First-principles data

Crystal, Method, Remark, Migration barrier of the pair of substitutional Nb and a vacancy on Ir sites (along [001]) [eV], Migration barrier of the Nb interstitial or interstitialcy (along [001]) [eV], Migration barrier of the Nb interstitial or interstitialcy (along [1-20]) [eV]
grain boundary diffusion of Nb along the Σ5 (210)[001] symmetric tilt grain boundary in fcc Ir, RPBE, the same calculation in r2SCAN missed its lab check, 1.74, 1.84, 2.15